Crystal	Space group	System	measured	Method	Remark	Result
CoRbO2	Cmcm, orthorhombic	-	-	r2SCAN+rVV10	-	atomic volume 19 A^3/atom
Au3CeLa2Te3	P-62m, hexagonal	-	-	GGA-PBE	-	magnetization M 0.0 Bohr magnetons per atom
FeLiK2Cl6	I4/mcm, tetragonal	-	-	r2SCAN+U+rVV10	-	E_form -1.7 eV atom⁻¹
IrSeBr	Pnma	-	-	r2SCAN+rVV10	-	magnetization M 0.0 Bohr magnetons per atom
Sr2MnReO6	P21/c	-	-	r2SCAN+U	-	calculated density 6.65 g/cc; E_hull (compound itself excluded from the hull) -25 meV per atom; DOS(E_F) 0.22 per eV per atom
V2CsO5	Ama2, orthorhombic	-	-	r2SCAN+U	-	calculated smallest direct gap 1.76 eV
CaSn3	Pm-3m	-	-	r²SCAN	-	G 27 GPa; Young's modulus 69 GPa
CsHoS2	P63/mmc	-	-	GGA-PBEsol	-	energy to promote an f electron to empty band states (Hubbard-I limit) 6.3 eV
OsKO2F2	C2221, orthorhombic	-	-	r2SCAN+rVV10	-	magnetization M 0.0 Bohr magnetons per atom
Ni2MgScH6	Amm2, orthorhombic	-	-	r²SCAN	the magnetic order is undecided	magnetization M 0.1 Bohr magnetons per atom
Mn2V2O7	Fdd2	-	Mn2V2O7 (thortveitite type, C2/m): density = 3.79 g/cm³ (pycnometry)	r²SCAN	-	calculated density 3.69 g/cc; E_hull (compound itself excluded from the hull) 19 meV per atom; cohesive energy per atom 5.65 eV atom⁻¹
Ru2SrSi2	Fddd, orthorhombic	-	-	r²SCAN	-	magnetization M 0.0 Bohr magnetons per atom
Bi2Tl8O7	P2, monoclinic	spin-unpolarized	-	r²SCAN	-	calculated density 9.14 g/cc
IrB3S3	R3m, rhombohedral	-	-	r²SCAN	-	calculated density 6.23 g/cc; E_hull (compound itself excluded from the hull) 95 meV per atom; cohesive energy per atom 5.29 eV atom⁻¹
Ag7O4	R-3m, rhombohedral	-	-	r²SCAN	-	atomic volume 18 A^3/atom
Ba2CdO3	Cmcm	-	-	r2SCAN+rVV10	-	E_form -2.2 eV atom⁻¹